Calculated properties

r²SCAN predicts that Mg₃La₄Co₂ (space group P2/m) has a density of states within about 0.4 eV of the Fermi energy of 0.874 states/eV per atom.

PBEsol gives the (100) surface plane of RhCo₅Ni₂ (space group Pmmn) (4.0 Å thin film) a γ_surf of 2.40 J m-2.

MACE-MPA-0 (machine-learned potential) gives a neutral silver vacancy (next to 10 Ag and 2 Cr) in CrAg₈ (space group I4/mmm) (in the chromium-rich limit, using a cell of 27 atoms) a formation enthalpy of 1.07 eV.

MACE-MPA-0 (machine-learned potential) predicts that Y₃Pt₂AuZn₃ (space group P6̄2m) has a single-crystal elastic constant C44 of 44.50 GPa, a Poisson's ratio (Voigt–Reuss–Hill average) of 0.333, a vL (polycrystal) of 3.713 km/s, a polycrystalline shear wave velocity of 1.857 km/s and a Debye temperature (elastic) of 226.9 K.

PBEsol predicts that Ni₄PdAg₃ (space group Fmmm) has a magnetic moment of 0.23 Bohr magnetons per atom.

HSE06 predicts that the (100) surface plane of kullerudite (nickel diselenide) (12.1 Å thin film) (remark: doubtful: it includes the strain energy of another functional's geometry) has a γ_surf of 0.66 J m-2.

HSE06 gives the (100) surface plane of Mg₂AgAlS₄ (space group I4̄2m) (11.3 Å thin film) a CBM depth below vacuum of 4.40 eV.

rev-vdW-DF2 gives a sheet of P (space group P-3m1) (2 layers) an ionization potential of 5.80 eV.

HSE06 predicts that the (010) surface plane of Ba₂Au₂Sn (space group Immm) (12.8 Å thin film) (remark: doubtful: it includes the strain energy of another functional's geometry) has a γ_surf of 0.43 J m-2.

PBEsol predicts that CaIrPtSi₂ (space group P4/nmm) has an E_f of -0.99 eV/atom.

PBEsol gives the (110) surface of MgSc2Hf (space group P4/mmm) (4.5 Å film) a density of states within about 0.2 eV of the Fermi energy of 1.283 states/eV per atom.

PBEsol gives FrRbK₂BrCl₃ (space group Pm) (remark: doubtful) a reciprocal of the direction-averaged inverse hole effective mass of 2.050 m₀.